First-principles data

When selenium-doped SnO2 (space group P42/mnm) with 2.08% of the oxygen substituted (1.1×10²¹ dopant atoms/cm³) (periodic array of neutral dopants, at the undoped r2SCAN lattice, site symmetry m, no spin-orbit coupling) is calculated with r²SCAN (remark: not checked against measurements; another form is close in energy, and other methods may prefer it), the band velocity relative to the undoped band's (corrected for the array's band folding, conduction band, at the level that one electron per dopant would reach) is 1, the spectral weight kept by the unfolded band (conduction band, at the level that one electron per dopant would reach) is 94 %, the share of the band on Se (conduction band, at the level that one electron per dopant would reach) is 2.1 % and the share of the band on the replaced atom before doping (conduction band, at the level that one electron per dopant would reach) is 1.0 %.
When the reaction Si-H* + HfCp(OMe)3 → Si-OMe* + HfH(C5H5)(OMe)2 (HfCp(OMe)3 = (cyclopentadienyl)trimethoxohafnium) on Si(100)-(2×1), with one H on each dimer atom (1.18 nm² cell) is calculated with r²SCAN+rVV10 (remark: the saddle covers only part of the step), the Si-O distance at the transition state (a bond that the reaction forms) is 2.24 Å, the Hf-H distance at the transition state (a bond that the reaction forms) is 2.27 Å, the Si-H distance at the transition state (a bond that the reaction breaks) is 1.54 Å, the Hf-O distance at the transition state (a bond that the reaction breaks) is 2.06 Å, the lower bound on the transition state's imaginary frequency is 112 cm-1 and the zero-point correction to the transition-state energy (relative to the separated reactants) is 0.06 eV.